Calculated properties

[harmonic transition-state theory on rev-vdW-DF2] the reaction CH3CH(CH3)OH* → CH3C(CH3)OH* + H* on Mo(110) precovered with 2.3 acac per nm², 1.75 nm² cell, acac: acetylacetonate (remark: this method missed its lab check on clean surfaces' barriers; the layer has a lower arrangement that the search missed; the barrier may be too high, as the path starts above the reactants' lowest state; may be too fast, as any rise to the separated fragments isn't counted): log10 of the forward rate constant in s⁻¹ at 200 °C = 2.0, log10 of the forward rate constant in s⁻¹ at 300 °C = 4.0, log10 of the forward rate constant in s⁻¹ at 400 °C = 5.4, log10 of the unblocked reaction probability per gas-surface encounter at 300 °C (no blocking by the layer) = -8.5